Computed values

At the PET-OMat-S+D3(BJ) (machine-learned potential) level, a neutral B-on-As antisite in B6As in R-3m (28-atom cell, As-rich) shows an E<sub>form</sub> of 2.86 eV.
At the DFT (PBEsol) level, Pb<sub>6</sub>Sn<sub>4</sub>Se<sub>3</sub>STe<sub>6</sub> in C2, no. 5 shows a mixing enthalpy with respect to Imm2 Pb<sub>3</sub>Sn<sub>2</sub>Se<sub>2</sub>Te<sub>3</sub> and Imm2 Pb<sub>3</sub>Sn<sub>2</sub>S<sub>2</sub>Te<sub>3</sub> of 0.349 meV per atom.
At the DFT (PBE) level, a Sb-for-Pb substitution in PbTiO<sub>3</sub> in P-1, no. 2 (substitution level 1/8) (remark: doubtful) shows a net μ<sub>spin</sub> per cell of 0.332 μB and a largest local spin magnetic moment μ<sub>spin</sub> of 0.066 μB.
According to DFT (PBE), ordered Ge<sub>0.125</sub>Si<sub>0.875</sub> in Pm, no. 6 has a calculated bandgap energy of 0.56 eV.
According to DFT (PBEsol), a (0001)-oriented surface of ilmenite-type MnNiO<sub>3</sub> (4.6-Å-thick slab) (remark: not the ground state; doubtful) has a largest local spin magnetic moment μ<sub>spin</sub> of 2.752 μB.
At the DFT (PBEsol) level, TaNbPt2SSe7 in Pm shows a mean density of states in a window of roughly ±0.4 eV centred on E<sub>F</sub> of 0.390 states/eV per atom.
At the SCAN level, a (1 0 0)-oriented surface of ordered Sn<sub>0.25</sub>Si<sub>0.25</sub>Ge<sub>0.5</sub> in C2/m, no. 12 (film thickness: 20.5 Å, termination: H) shows an ionization potential of 4.43 eV.
At the DFT (r2SCAN) level, a (11-20)-oriented surface of PbCdSeTe in R3m, no. 160 (8.5-Å-thick slab) shows an electron affinity χ of 3.75 eV.
At the DFT (PBEsol) level, a (11-20)-oriented surface of ordered Cd<sub>0.5</sub>Zn<sub>0.5</sub>S in R3m, no. 160 (9.8-Å-thick slab) shows a surface energy σ of 0.37 J m-2.
According to DFT (PBEsol), a (0 1 0)-oriented surface of ordered AlP<sub>0.2</sub>As<sub>0.8</sub> in Cm, no. 8 (4.0-Å-thick slab) has an average distance from each atom to its closest neighbor of 2.365 angstrom, a separation of the film's two opposite outermost atomic planes of 2.578 angstrom and a shortest interatomic distance of 2.295 angstrom.
According to DFT (PBEsol), a vanadium-for-Hf substitution in C15 HfZn<sub>2</sub> (substitution level 1/8) (remark: doubtful) has an energy of substitution of 0.48 eV.
At the WC level, a (1 1 0)-oriented surface of RhCoAl<sub>2</sub> in P4/mmm, no. 123 (6.2-Å-thick slab) shows a mean density of states in a window of roughly ±0.2 eV centred on E<sub>F</sub> of 0.588 states/eV per atom, a spin polarization around the Fermi energy of -16.44 % and a largest local spin magnetic moment μ<sub>spin</sub> of 0.358 μB.
At the r²SCAN+D3(BJ)-ATM level, a neutral Al monovacancy (site 2 of 2) in Al<sub>2</sub>S<sub>3</sub> in Cc, no. 9 (S-rich limit, 30-atom supercell) (remark: doubtful: it includes the strain energy of another functional's geometry) shows an E<sub>form</sub> of 2.46 eV.
According to DFT (PBEsol), the (100) surface of LiSiNO in Pca21 (13.1 Å film) has an ionization potential of 6.01 eV.
Experimentally, bulk GaAs (F-43m) has a band gap of 1.43 eV (bulk). According to DFT (PBEsol), the (110) surface of zinc-blende GaAs in F-43m (4.0 Å film) has a calculated bandgap energy of 1.53 eV.
According to DFT (r2SCAN), the (11-20) surface of GaAlNP in P3m1 (3.5 Å film) has an ionization potential of 5.88 eV.